Calculated properties

According to r2SCAN+rVV10, K3OBr (Pm-3m) has a m*_DOS (electrons) of 0.39 m_0, a 300 K effective density of conduction-band states NC of 6.1e+18 cm^-3, an energy offset of the second conduction band from the first of 1.53 eV, a hole mass of 1.8 m_0, a density of states effective mass of holes of 5.5 m_0 and an effective density of states for holes at T = 300 K of 3.2e+20 cm^-3. At the r²SCAN level, orthorhombic TiY2O5 (Pnma, No. 62) shows a m*_DOS (electrons) of 4.9 m_0, a 300 K effective density of conduction-band states NC of 2.7e+20 cm^-3, an energy offset of the second conduction band from the first of 0.00 eV, a hole mass of 2.0 m_0, a density of states effective mass of holes of 6.4 m_0 and an effective density of states for holes at T = 300 K of 4.1e+20 cm^-3. According to r2SCAN+rVV10, C16H11MnN4O3 (P-1, No. 2) has a m*_DOS (electrons) of 7.4 m_0, a 300 K effective density of conduction-band states NC of 5.1e+20 cm^-3, an energy offset of the second conduction band from the first of 0.04 eV, a hole mass of 23 m_0, a density of states effective mass of holes of 11 m_0 and an effective density of states for holes at T = 300 K of 8.9e+20 cm^-3. According to r2SCAN+rVV10, C14H10BrMnN2O3S (P-1, No. 2) has a m*_DOS (electrons) of 6.5 m_0, a 300 K effective density of conduction-band states NC of 4.2e+20 cm^-3, an energy offset of the second conduction band from the first of 0.06 eV, a hole mass of 22 m_0, a density of states effective mass of holes of 14 m_0 and an effective density of states for holes at T = 300 K of 1.3e+21 cm^-3.